Calculated properties

Q: What does r2SCAN give for Ni3GaC (R-3m)?
A: The density of states within about 0.4 eV of the Fermi level is 0.476 states/eV per atom.

Task: estimate the r2SCAN+D3(BJ)+SOC result for HfRh6Ge3P (P-6m2, No. 187).
Answer: density of states within about 0.4 eV of the Fermi level 0.446 states/eV per atom

Task: estimate the TASK result for a 2D sheet of WReSe2S2.
Answer: density of states within about 0.4 eV of the Fermi level 0.385 states/eV per atom

Q: What does vdW-DF-cx give for MoTaS4 (P-6m2, No. 187)?
A: The density of states within about 0.4 eV of the Fermi level is 0.347 states/eV per atom.

Task: estimate the HSE06 result for Ir_Ga⁰ in Sc3Ir2Ga3 (P31m, No. 157) (supercell size: 24 atoms).
Answer: density of states within about 0.4 eV of the Fermi level 0.473 states/eV per atom

Task: estimate the PBEsol result for Cr_Fe (next to 9 Fe and 3 Ni) in FeCo2Ni (P3m1, No. 156) (with 11.1% chromium).
Answer: density of states within about 0.4 eV of the Fermi level 1.140 states/eV per atom, spin polarisation near the Fermi level -32.05 %, net spin moment of the cell 42.16 μB and largest spin moment on one atom 2.245 μB

Q: What does r2SCAN+rVV10 give for Sb_Si in Pd5Si (Cmcm, No. 63) (substituted fraction x = 1/6)?
A: The density of states within about 0.4 eV of the Fermi level is 0.659 states/eV per atom.

Task: estimate the rMS-RPBEl result for TiIrCo4 (F-43m, No. 216) (remark: doubtful).
Answer: density of states within about 0.4 eV of the Fermi level 1.056 states/eV per atom, spin polarisation near the Fermi level -53.39 % and largest spin moment on one atom 1.693 μB